{"compound": "AlN", "space_group": "F-43m", "system": "(110) surface, 10.8 Å film", "method": "RPBE", "electron affinity [eV]": 2.8, "observed": "AlN (wurtzite, P63mc): electron affinity 1.9 eV (298 K)"}
{"compound": "Al5AsP4", "space_group": "Imm2", "system": "(100) facet, thickness t = 7.8 Å", "method": "vdW-DF-cx", "electron affinity [eV]": 4.1}
{"compound": "Ge4H", "system": "sheet", "method": "hybrid DFT (HSE06)", "electron affinity [eV]": 3.9}
{"compound": "GeSSe", "system": "two-dimensional (2D) nanosheet", "method": "r²SCAN+D3(BJ)-ATM", "electron affinity [eV]": 5.9}
{"compound": "CdCl2", "space_group": "R-3m", "system": "sheet, 3 layers", "method": "PBEsol+D3(BJ)", "electron affinity [eV]": 4.4}
{"compound": "sapphire (aluminium oxide)", "system": "(0001) facet, thickness t = 8.7 Å", "method": "PBEsol+D3(BJ)", "electron affinity [eV]": 1.9, "observed": "Al2O3 (amorphous): electron affinity 3 eV"}
{"compound": "GeSi3", "space_group": "P3m1", "system": "(11-20) surface, 5.8 Å film, hydrogen-capped", "method": "DFT (LDA)", "electron affinity [eV]": 3.2}
{"compound": "O6Pb2TaY", "space_group": "Amm2", "system": "(010) facet, thickness t = 9.3 Å", "method": "DFT (PBE)", "electron affinity [eV]": 3.6}